First-principles data

formula, space group, case, functional, remark, result
K2InH5, #123, -, r²SCAN, -, shear modulus (Hill average) 10.96 GPa; Young's modulus (Hill average) 27.39 GPa; elastic constant C11 35.59 GPa; elastic constant C12 1.32 GPa; elastic constant C13 9.37 GPa
cubic perovskite BaRuO3, -, at 12 GPa, PET-OMat-S (machine-learned potential), -, shear modulus (Hill average) 84.35 GPa; Young's modulus (Hill average) 221.5 GPa; elastic constant C11 300.6 GPa; elastic constant C12 145.5 GPa; elastic constant C44 89.22 GPa; Poisson's ratio (Hill average) 0.313
IrCo5Ag2, #38, -, MACE-MPA-0 (machine-learned potential), -, shear modulus (Hill average) 26.32 GPa; Young's modulus (Hill average) 74.69 GPa; Poisson's ratio (Hill average) 0.419; longitudinal speed of sound in a polycrystal 4.149 km/s; transverse speed of sound in a polycrystal 1.548 km/s; elastic Debye temperature 220.9 K
Ag2SbAsSe4, #74, -, PET-MAD-S 1.6 (machine-learned potential), -, shear modulus (Hill average) 21.71 GPa; Young's modulus (Hill average) 58.43 GPa; Poisson's ratio (Hill average) 0.346; longitudinal speed of sound in a polycrystal 3.722 km/s; transverse speed of sound in a polycrystal 1.807 km/s; elastic Debye temperature 213.4 K
TaTiW2Co8, #156, -, PET-OMat-S (machine-learned potential), -, shear modulus (Hill average) 100.1 GPa; Young's modulus (Hill average) 260.4 GPa; elastic constant C11 390.3 GPa; elastic constant C12 142.7 GPa; elastic constant C13 133.2 GPa; elastic constant C33 368.2 GPa
RbBrF, #139, -, SevenNet-l3i5 (machine-learned potential), -, shear modulus (Hill average) 7.24 GPa; Young's modulus (Hill average) 19.19 GPa; elastic constant C11 28.16 GPa; elastic constant C12 9.53 GPa; elastic constant C13 11.39 GPa; elastic constant C33 48.83 GPa
Cs2CuAsCl6, #225, -, r²SCAN, -, shear modulus (Hill average) 10.97 GPa; Young's modulus (Hill average) 29.97 GPa; elastic constant C11 59.79 GPa; elastic constant C12 18.28 GPa; elastic constant C13 34.27 GPa
Ta2PdSb3, P-4m2, on the lattice of Hf2PdSb3, PET-OMat-S (machine-learned potential), -, shear modulus (Hill average) 43.31 GPa; Young's modulus (Hill average) 111.0 GPa; elastic constant C11 116.4 GPa; elastic constant C12 67.65 GPa; elastic constant C13 60.79 GPa; elastic constant C33 152.3 GPa
Mg6Ni8ZnCd, #65, -, MACE-MPA-0 (machine-learned potential), doubtful: it relaxed to a cell whose proportions differ from the given one's by over 8%, shear modulus (Hill average) 32.51 GPa; Young's modulus (Hill average) 87.23 GPa; Poisson's ratio (Hill average) 0.342; longitudinal speed of sound in a polycrystal 4.799 km/s; transverse speed of sound in a polycrystal 2.354 km/s; elastic Debye temperature 326.3 K
Cd2Zn2STe3, R3m, -, r²SCAN, -, shear modulus (Hill average) 16.94 GPa; Young's modulus (Hill average) 45.33 GPa; elastic constant C11 67.51 GPa; elastic constant C12 34.90 GPa; elastic constant C13 31.38 GPa
L12 Pt3Ge, Pm-3m, -, SevenNet-l3i5 (machine-learned potential), -, shear modulus (Hill average) 50.53 GPa; Young's modulus (Hill average) 140.6 GPa; elastic constant C11 281.1 GPa; elastic constant C12 181.2 GPa; elastic constant C44 50.91 GPa; Poisson's ratio (Hill average) 0.391
Li4CoSn2S7, #5, -, MACE-MPA-0 (machine-learned potential), -, shear modulus (Hill average) 16.95 GPa; Young's modulus (Hill average) 43.53 GPa; Poisson's ratio (Hill average) 0.284; longitudinal speed of sound in a polycrystal 4.336 km/s; transverse speed of sound in a polycrystal 2.382 km/s; elastic Debye temperature 283.1 K